According to PBEsol, H2Hf2Pd in No. 139 has a density of states within about 0.4 eV of the Fermi level of 0.587 states/eV per atom. According to TASK, a Ge_Ga center in Ga3IrY2 in No. 194 (1 in 18) has a density of states within about 0.4 eV of the Fermi level of 0.438 states/eV per atom. At the PBEsol level, a Vac_Nb⁰ center in Mo3Nb2 in No. 166 (35-atom cell) shows a density of states within about 0.4 eV of the Fermi level of 0.687 states/eV per atom. According to r2SCAN, Pt6Cu5As in Immm has a density of states within about 0.4 eV of the Fermi level of 0.433 states/eV per atom. At the PBEsol level, a Vac_Ti⁰ center (next to 4 Ge, 6 Si and 4 Ta) in Ge3Si5Ta2Ti2 in No. 5 (24-atom cell) shows a density of states within about 0.4 eV of the Fermi level of 0.315 states/eV per atom. According to HISS, CaSb3 in No. 12 has a density of states within about 0.4 eV of the Fermi level of 0.102 states/eV per atom. At the r²SCAN+SOC level, purple plague (AuAl2) in Fm-3m shows a density of states within about 0.4 eV of the Fermi level of 0.271 states/eV per atom. According to PBEsol, Nb substituting for Zr (site 3 of 3) in Zr5Ti3N8 in P4/mmm (20% Nb) has a density of states within about 0.4 eV of the Fermi level of 0.380 states/eV per atom. According to r2SCAN, a Zn_Ag center in AgPdY2 in No. 225 (1 in 8) has a density of states within about 0.4 eV of the Fermi level of 0.637 states/eV per atom. At the HSE06 level, a Pd_Cu center in Cu4RhTa in No. 216 (6.25% Pd) shows a density of states within about 0.4 eV of the Fermi level of 0.313 states/eV per atom. At the PBEsol level, Mo2NbTa4 in No. 65 shows a density of states within about 0.4 eV of the Fermi level of 0.898 states/eV per atom, a shear modulus (Hill average) of 51.35 GPa, a Young's modulus (Hill average) of 142.8 GPa, a highest zone-centre vibration of the computed cell of 322.4 cm⁻¹, an energy of mixing from Ta4Nb3 and Ta4Mo3 in the P6/mmm structure of -4.715 meV/atom and a Poisson's ratio (Hill average) of 0.390. At the r²SCAN+rVV10+SOC level, Pt2NiCu2Al7 in Cm shows a density of states within about 0.4 eV of the Fermi level of 0.413 states/eV per atom.